DFT results

Within DFT-r2SCAN, ordered WGe$_{0.5}$Si$_{1.5}$ (Amm2) is found to have a near-Fermi-level density of states (DOS, window half-width ≈ 0.2 eV) of 0.081 states/eV per atom.